{"formula": "Cu3Al intermetallic", "sg": "Pmmn", "case": "unsupported (010) film with a thickness of 0.64 nm, made, with a the shorter of a and b, 5 atomic layers, both terminations Al/Cu", "xc": "RPBE on rescaled r2SCAN geometries", "remark": "not checked against measurements", "energy ΔE above the bulk crystal at T = 0 K with Al metal as the reservoir for atoms in excess of stoichiometry [eV/atom]": 0.290, "nominal-area surface energy γ (0 K, excess atoms at the chemical potential of bulk Al metal) [J m⁻²]": 1.18}
{"formula": "non-crystalline Si4O5N2", "case": "reaction Si-N + HBr → Si-Br + H-N of one molecule with one Si-N bond, attack at Si bearing 2 O and 2 N, on one 1.75 Å bond picked for its low-lying product, the leaving N shared by 3 Si at 88° and 137° to the bond", "xc": "r2SCAN+rVV10", "remark": "a learned potential made the glass", "calculated electronic gap of the cell at k = 0 before the gas molecule enters [eV]": 4.91, "calculated zone-centre energy gap of the cell before the neighbouring molecule reacts [eV]": 4.89, "calculated supercell bandgap at the Γ point in the transition state [eV]": 3.83, "calculated Γ–Γ gap of the periodic cell in the product configuration [eV]": 4.91}